DFT results

Compound & Symmetry & Case & experiment & Theory & Result \\
\hline
TaNb3N4 & C2 & neutral Nb-on-Ta antisite, 32-atom cell & - & PBEsol & average outward relaxation of the first-neighbor shell around the defect 0.011 angstrom; maximum displacement of a host atom from its unrelaxed position 0.013 angstrom \\
rock salt CaO & Fm-3m & (110) surface plane, 10.2 Å thick film & bulk CaO (NaCl type, Fm-3m): smallest direct gap = 6.88 eV (single crystal, 2 K, direct gap at X point) & PBE0@PBE & calculated smallest direct gap 4.343 eV \\